Formula  Space group  System  Method  Result  experimental value
Sr$_{2}$HgOsO$_{6}$  #225  -  MACE-MPA-0 (machine-learned potential)  min. optical phonon freq. at Γ (imag. as negative) -213.8 1/cm  -
BaCaTi$_{2}$O$_{6}$  #225  +1% (110) biaxial strain  PET-OMAD-S (machine-learned potential)  min. optical phonon freq. at Γ (imag. as negative) -176.2 1/cm  -
TlAlH$_{4}$  #119  -  MACE-MPA-0 (machine-learned potential)  min. optical phonon freq. at Γ (imag. as negative) -285.9 1/cm  -
MnCoNi  #156  -  MEAM (force field)  min. optical phonon freq. at Γ (imag. as negative) 113.7 1/cm  -
WSiC2  Pm  -  PET-OMAD-S (machine-learned potential)  min. optical phonon freq. at Γ (imag. as negative) 61.25 1/cm  -
ZnPbO2  -  sheet  MACE-MPA-0 (machine-learned potential)  min. optical phonon freq. at Γ (imag. as negative) 121.1 1/cm  -
Ca$_{4}$CSI$_{2}$  #12  -  MACE-MPA-0 (machine-learned potential)  min. optical phonon freq. at Γ (imag. as negative) 59.15 1/cm  -
ordered Zr$_{0.5}$Hf$_{0.5}$O$_{2}$  #115  at 12 gigapascals  PW91  min. optical phonon freq. at Γ (imag. as negative) 126.0 1/cm  -
hexagonal lanthanum(III) chloride  -  -2.4% (0001) biaxial strain  DFT (PBEsol)  min. optical phonon freq. at Γ (imag. as negative) 83.23 1/cm; ε$_{∞}$ (isotropic average) 4.019; directionally averaged long-wavelength refractive index 2.005; refractive index difference n$_{e}$ − n$_{o}$ 0.082  unstrained LaCl3 (P63/m): refractive index = 1.9 (at 335 nm, at emission peak wavelength); unstrained LaCl3 (hexagonal, P63/m): electronic permittivity = 3.71 (single crystal, along c, IR reststrahlen reflection fit)
CuAu-ordered In$_{0.5}$Ga$_{0.5}$Sb  -  -  DFT (PBEsol)  min. optical phonon freq. at Γ (imag. as negative) 41.79 1/cm  -
Ba$_{3}$CdP$_{2}$O  #123  -  SevenNet-l3i5 (machine-learned potential)  min. optical phonon freq. at Γ (imag. as negative) -113.0 1/cm  -
yttrium monoaluminate  #160  -  MACE-MPA-0+D3(BJ) (machine-learned potential)  min. optical phonon freq. at Γ (imag. as negative) -70.59 1/cm  -
ordered Zr$_{0.25}$Ti$_{0.75}$Se$_{2}$  #21  -  GFN1-xTB (tight binding)  min. optical phonon freq. at Γ (imag. as negative) -62.89 1/cm  -
Ga$_{8}$P$_{3}$NAs$_{4}$  #160  -  MACE-MPA-0 (machine-learned potential)  min. optical phonon freq. at Γ (imag. as negative) 68.53 1/cm  -
ordered In$_{0.5}$Ga$_{0.5}$N  #115  -  PBE+D3(BJ)  min. optical phonon freq. at Γ (imag. as negative) 143.5 1/cm  -
ScIn2AlN4  P-42m  on the lattice of ScGa2AlN4  DFT (PBE)  min. optical phonon freq. at Γ (imag. as negative) 95.70 1/cm; ε$_{∞}$ (isotropic average) 6.187; directionally averaged long-wavelength refractive index 2.487; refractive index difference n$_{e}$ − n$_{o}$ -0.030  -